First-principles data

wurtzite GaN, Ga vacancy, charge -1, spin 1, about Cs symmetry, nucleus: Ga with 4 N at 1.86 to 1.99 Å, 3.32 Å from the atom with the most spin, mean of 2 alike by DD-PBE0 on HSE06 geometries => nuclear quadrupole coupling constant (NQCC) of gallium-69 -27.4 MHz, Voronoi spin population of the atom -0.001 electrons